Simulation summary

When a Zn atom (bonded to 4 O at 1.91 to 2.05 Å) (the higher in coupling of 2 such) in amorphous oxide with a metal composition of In:Ga:Zn = 1:3:6 (quenched structure 4, no defects) is calculated with r²SCAN (remark: such values missed their lab check; a learned potential made the glass), the quadrupole coupling C_Q of ⁶⁷Zn is 34.1 MHz and the field-gradient asymmetry η is 0.18. When the band of the Si-Cl stretch of Cl bonded to Si (one mode per cell) at the reacting site before the step SiCl2(g) + Cl* → SiCl3* (at a surface Si atom) on Si(001)-2x1 with a chemisorbed Cl layer (computational cell 2.4 nm² in area) is calculated with r2SCAN+rVV10, the harmonic wavenumber is 549 cm-1. We ran HSE06 + Boltzmann transport with a constant relaxation time on Lu3Ir (space group Pnma) (r2SCAN structure, axes c < a < b) (remark: the same calculation in r2SCAN missed its lab check on Hall coefficients for a constant mean free path; the mean Hall coefficient's sign depends on the scattering that is assumed) and found that its ordinary weak-field Hall coefficient at 295 K (negative if electron-like) (field along a) is -3.87 ×10⁻¹⁰ m³/C, its ordinary weak-field Hall coefficient at 295 K (negative if electron-like) (field along b) is 6.49 ×10⁻¹⁰ m³/C, its ordinary weak-field Hall coefficient at 295 K (negative if electron-like) (field along c) is 3.58 ×10⁻¹⁰ m³/C and its ordinary weak-field Hall coefficient at 295 K (negative if electron-like) (averaged over directions) is 2.07 ×10⁻¹⁰ m³/C. When absorbed moisture (a single H2O, molecular or as two -OH groups) in amorphous indium-gallium-zinc oxide with a metal atom ratio of 1:3:2 (at a site beside a void where it rests at charge 0 as two hydroxyls, with O bonded to Zn at 2.03 Å, Zn at 2.07 Å, In at 2.17 Å, and O bonded to Zn at 1.98 Å, Ga at 2.03 Å) is calculated with DD-PBE0 (remark: a learned potential made the glass; not checked against measurements, and a related check on crystals missed; one site in one model; includes a lasting rearrangement of the glass), the energy as two hydroxyls less that as the whole molecule is -0.33 eV. When an In atom (bonded to 6 O; 3.71 Å from the defect) at an O vacancy holding one H (charge +1; as H on metal; the missing O was bonded to 1 In and 2 Zn; nearest metals Zn at 1.5 Å, Zn at 1.6 Å, In at 2.5 Å, Ga at 2.9 Å and Zn at 3.4 Å) in InGaZnO₄ (amorphous, low density, 5.53 g/cm³) is calculated with r²SCAN (remark: such values missed their lab check, which had only other elements; a learned potential made the glass; the sign means little, as η is near 1), the quadrupole coupling C_Q of ¹¹⁵In is 152 MHz and the field-gradient asymmetry η is 0.94. We ran HSE06 on nitrogen incorporated in place of oxygen in an amorphous In-Zn-O network (In-to-Zn ratio of 5 to 1) (remark: a learned potential made the glass; not checked against measurements, and a related check on crystals missed; the sites that gave a value needn't be typical) and found that its standard deviation over sites of the reaction energy of filling the O vacancy (from ½N2, charge +2 when empty and -1 when filled, Fermi level at the conduction band minimum) is 0.55 eV and its standard deviation over sites of the reaction energy of filling the O vacancy (from ½N2, charge 0 when empty and -1 when filled, Fermi level at the conduction band minimum) is 0.75 eV. When the aqueous oxidation of the Si-Si bond of SiH-Si at a corner of a ten-atom cage cut from silicon and capped with H, as on a (111) face (a cluster model of silicon) by HO2⁻ (microsolvated by 3 additional H2O, c(etchant) = 1 mol/L, oxidation in multiple steps) is calculated with ωB97M-V/SMD//B3LYP-D4 (remark: this method missed its lab check), the gas-phase electronic part of the Gibbs energy barrier at 25 °C is -113.8 kJ/mol, the continuum solvation part of the Gibbs energy barrier at 25 °C is 100.0 kJ/mol, the zero-point part of the Gibbs energy barrier at 25 °C is 4.6 kJ/mol, the thermal enthalpy part of the Gibbs energy barrier at 25 °C is 1.4 kJ/mol and the entropic (-TΔS) part of the Gibbs energy barrier at 25 °C is 53.1 kJ/mol. We ran r²SCAN on a Rh_Zn center in ZnO (remark: this charge state isn't settled) and found that its Bader charge of the Rh atom (defect charge +1) is 1.24 e. When the reaction Al* + 3 F* + Zn(C2H5)2(g) → Al vacancy + AlF2(C2H5)(g) + ZnF(C2H5)(g) at a top Al atom (originally bonded to 4 F and 2 O) on amorphous AlOF (after surface restructuring, in a cell of 1.39 nm²) is calculated with RPBE//r2SCAN+rVV10 (remark: r2SCAN+rVV10 missed its lab check on which materials etch; one site of one small amorphous model), the overall reaction energy per atom removed is 3.50 eV. When the gas-phase reaction WCl5(CO) → WCl5 + CO is calculated with a collision-limit estimate on ωB97M(2)//PBE0-D3(BJ) (remark: not checked against measurements; spin-orbit coupling is treated only roughly; at the collision or kT/h limit), the log10 of an upper bound on the high-pressure rate constant in s⁻¹ (200 °C) is 13.0, the log10 of an upper bound on the high-pressure rate constant in s⁻¹ (300 °C) is 13.1 and the log10 of an upper bound on the high-pressure rate constant in s⁻¹ (400 °C) is 13.1. We ran optB88-vdW//rev-vdW-DF2 on the reaction Ti(CH3CH(CH3)O)(CH3C(CH3)O)* → Ti(CH3CH(CH3)O)* + CH3C(CH3)O* on Si/Ti-terminated C54-TiSi2(131) (axes a < b < c) (remark: this method puts whole depositions too far uphill) and found that its reaction energy (each species adsorbed separately) is 1.05 eV. We ran optB88-vdW//r2SCAN+rVV10 on the reaction [C4H7O2]* + MoCl5 → Cl* + [C4H7O2]MoCl4 at a full inhibitor layer of butanoic acid (bound by nPrCOOH + OH* → C4H7O2* + H2O; 3.4 per nm²) on amorphous SiO2 with 4.1 OH per nm² (1.45 nm² cell) (remark: not checked against measurements; one patch of a glass that a learned potential made; the separated products may be too high; the slab has a lower form) and found that its reaction energy (from the separated reactants to the separated products) is 0.29 eV.